Simulation summary

According to r²SCAN, YBiMg2O6 (R3) has a bulk modulus of 132 GPa.

According to r²SCAN, tetragonal Y8AgGe5 (No. 82) has a bulk modulus of 70 GPa.

At the r²SCAN + spin-orbit coupling level, Pb2HgO2Cl2 (C2/m) shows a valence spin splitting of 0.00 meV, a valence spin splitting coefficient α of 0.00 eV Å, a conduction spin splitting of 0.00 meV and a conduction spin splitting coefficient α of 0.00 eV Å.

According to r²SCAN, CaZnSi (P63/mmc) has a formation energy of -0.53 eV per atom.

At the r²SCAN shifted to the HSE06 gap level, KZnSeF (P63mc) shows a refractive index at 589 nm (across c) of 2.15 and a refractive index at 589 nm (along c) of 1.78.

According to r²SCAN+rVV10, trigonal C6H18Cl2N18NiO4 (No. 143) has a distance to the next valence band of its spin of 0.00 eV and a distance to the valence top of the other spin of 0.10 eV.

According to r²SCAN+rVV10, orthorhombic C13H10Br2N2O (No. 18) has a distance to the next valence band of 0.00 eV.

At the r²SCAN level, Fe2Ni7 (P-31m) shows a magnetisation of 1.28 T and a spin polarisation at Fermi level of -65 %.